tetragonal Nb$_{2}$PtNi in I4/mmm, No. 139, neutral vacant Nb site (Va$_\text{Nb}$), periodic cell with 36 atoms by HSE06 hybrid DFT => DOS near E$_{F}$ (about ±0.4 eV) 0.617 states/eV per atom
hexagonal Ti$_{5}$Sn$_{3}$O in P6$_{3}$/mcm, No. 193 by DFT (PBEsol) => DOS near E$_{F}$ (about ±0.4 eV) 0.700 states/eV per atom
ZnCo5Al3Si6 in P31m, far pair by r2SCAN-L => DOS near E$_{F}$ (about ±0.4 eV) 0.226 states/eV per atom
monoclinic Pb$_{3}$Sn$_{2}$HgTe$_{6}$ in Pm, No. 6, As-on-Te substitution (As$_\text{Te}$) (next to 5 Pb and 1 Sn), 1 out of 12 by HSE06 hybrid DFT (remark: doubtful: the cells may differ in a second way, such as a distortion that only some of them made, so their differences needn't come from the stated change) => DOS near E$_{F}$ (about ±0.4 eV) 0.253 states/eV per atom
PdNb2S6 in C2/m, Bi substituting for S (site 2 of 3), 1 in 18 by mBEEF => DOS near E$_{F}$ (about ±0.4 eV) 0.254 states/eV per atom
trigonal RuRh$_{2}$Co$_{2}$ in P3m1, No. 156 by PBEsol+SOC => DOS near E$_{F}$ (about ±0.4 eV) 1.281 states/eV per atom, largest atomic spin magnetic moment 1.723 Bohr magnetons, maximum absolute local orbital moment 0.098 Bohr magnetons
tetragonal CoNi$_{2}$Cu$_{2}$Al$_{5}$ in P4mm, No. 99, In-on-Al substitution (In$_\text{Al}$) (next to 6 Al, 4 Co and 4 Cu), 1 out of 20 by r2SCAN meta-GGA => DOS near E$_{F}$ (about ±0.4 eV) 0.309 states/eV per atom, electron spin polarization in an energy window around E$_{F}$ -1.62 %, largest atomic spin magnetic moment 0.839 Bohr magnetons
monoclinic Sn$_{3}$Si$_{4}$C$_{3}$ in Cm, No. 8, neutral C-on-Si antisite defect (C$_\text{Si}$) (next to 4 Si), periodic cell with 30 atoms by r2SCAN meta-GGA => DOS near E$_{F}$ (about ±0.4 eV) 0.210 states/eV per atom
rhombohedral B$_{6}$C in R-3m, No. 166, Ga-on-C substitution (Ga$_\text{C}$), 1 out of 8 by HSE06 hybrid DFT => DOS near E$_{F}$ (about ±0.4 eV) 0.046 states/eV per atom
orthorhombic Pd$_{2}$Cu$_{3}$Ga$_{8}$ in Cmmm, No. 65 by DFT (PBEsol) => DOS near E$_{F}$ (about ±0.4 eV) 0.318 states/eV per atom
rhombohedral Zr$_{8}$C$_{5}$N$_{3}$ in R-3m, No. 166 by DFT-LDA => DOS near E$_{F}$ (about ±0.4 eV) 0.245 states/eV per atom
tetragonal Ti$_{2}$In$_{5}$ in P4/mbm, No. 127, Zr-on-Ti substitution (Zr$_\text{Ti}$), Zr doping level: 12.5% by r2SCAN+D3(BJ) => DOS near E$_{F}$ (about ±0.4 eV) 0.610 states/eV per atom
Mo5RuAgAl in Pmm2, neutral Mo-on-Ag antisite, 32-atom cell by r2SCAN meta-GGA (remark: doubtful: the average over energy may be far from the value at the Fermi level itself, and can even change the other way) => DOS near E$_{F}$ (about ±0.4 eV) 0.621 states/eV per atom
Zn2GaMg in P-1 by DFT (PBEsol) => DOS near E$_{F}$ (about ±0.4 eV) 0.326 states/eV per atom
cubic Sn$_{3}$C$_{5}$ in P-43m, No. 215 by revTPSS => DOS near E$_{F}$ (about ±0.4 eV) 0.310 states/eV per atom
Mn$_{2}$Ga$_{2}$Se$_{5}$, Si-on-Ga substitution (Si$_\text{Ga}$) in a sheet, Si doping level: 25% by optB86b-vdW (remark: not the ground state) => DOS near E$_{F}$ (about ±0.4 eV) 0.321 states/eV per atom, electron spin polarization in an energy window around E$_{F}$ -12.52 %, total magnetic moment per cell 19.14 Bohr magnetons, largest atomic spin magnetic moment 4.241 Bohr magnetons